First-principles data

We ran r2SCAN on ReScK₂O₆ (#225) and found that its r2SCAN-calculated ε_inf is 5.07.